Simulation summary

formula; space group; case; theory; remark; result
CuO2; R-3m; -; LDA+U; -; computed band gap 0.00 eV
Pt3CaB; P-6m2; neutral hydrogen at an interstitial site, 30-atom simulation cell, with respect to the elemental phases; HSE06; doubtful: it includes the strain energy of another functional's geometry; defect formation energy 0.53 eV
Sc2GeN; P6_3/mmc; -; PBEsol; -; computed band gap 0.00 eV
ordered Hf0.5Ti0.5Se1.5Te0.5; P2_1/m; indium at the titanium position, sublattice concentration 1/4; rVV10; doubtful: the average over energy may be far from the value at the Fermi level itself, and can even change the other way; density of states within about 0.4 eV of the Fermi level 0.304 states/eV per atom